{"compound": "tetragonal AcTaO₄", "space_group": "No. 88", "method": "r²SCAN", "net magnetic moment μ [μB/atom]": 0.0}